First-principles data

Crystal	Space group	System	Theory	Result
Ge6SiC	R3m	-0.5% uniaxial strain along [0001]	MACE-MPA-0 (machine-learned potential)	lowest optical phonon at the zone centre (negative if imaginary) 48.40 cm⁻¹
Cs3AuSeS	R3c	-	r2SCAN meta-GGA	lowest optical phonon at the zone centre (negative if imaginary) 37.79 cm⁻¹; mean electronic relative permittivity 3.473; long-wavelength refractive index (mean over directions) 1.863; birefringence (extraordinary less ordinary index) 0.245
GaSbO3	R3m	-	DFT (PBEsol)	lowest optical phonon at the zone centre (negative if imaginary) 174.6 cm⁻¹; mean electronic relative permittivity 5.188; long-wavelength refractive index (mean over directions) 2.278; birefringence (extraordinary less ordinary index) -0.115
SrAuP	P-6m2	-	HSE06 hybrid DFT	lowest optical phonon at the zone centre (negative if imaginary) 46.84 cm⁻¹
Sc2HfInC	P4/mmm	+1.5% uniaxial strain along [110]	HSE06 hybrid DFT	lowest optical phonon at the zone centre (negative if imaginary) 119.0 cm⁻¹
Ba2Mg3Al	R-3m	-	DFT (PBEsol)	lowest optical phonon at the zone centre (negative if imaginary) 80.87 cm⁻¹
W2Ta	Cmmm	-	HSE06 hybrid DFT	lowest optical phonon at the zone centre (negative if imaginary) 123.3 cm⁻¹
In5GaS8	I-4	at 8 GPa	DFT (PBEsol)	lowest optical phonon at the zone centre (negative if imaginary) -60.17 cm⁻¹